According to HSE06 hybrid DFT, monoclinic Mg₅SeS₃Te in Cm has an energy relative to the composition-weighted average of Mg₅Se₄Te and Mg₅S₄Te in their I4/m forms of 4.143 meV/atom. According to HSE06 hybrid DFT, Mg5Se3STe in Cm has an energy relative to the composition-weighted average of Mg₅Se₄Te and Mg₅S₄Te in their I4/m forms of 3.458 meV/atom.